Simulation summary

The reaction O-Ni(acac)* + H2O + H2O → O-Ni(OH)* + Hacac + H2O (co-reactant's ligand exchange; following O-H* + Ni(acac)2 → O-Ni(acac)* + Hacac; the grafted Ni is bonded to one O and one OH of the surface) on α-cristobalite SiO2(101) with 4.9 single silanols per nm² (1.63 nm² cell) was studied in ωB97M-V//r2SCAN+rVV10 (remark: not checked against measurements), where its joint adsorption energy of the two molecules in the pre-reaction state, bound if negative equals -1.61 eV, its net reaction energy including product desorption, from separated reactants to separated products equals 1.26 eV, its reaction energy from separated reactants to adsorbed products, before desorption equals -0.69 eV and its ΔE_des for release of both gas-phase products equals 1.95 eV.